Simulation summary

Calculations on the (10-10) surface of ScAgGa (P-62m) (6.4 Å film) with DFT-HSE06 yield a work function of 3.94 eV.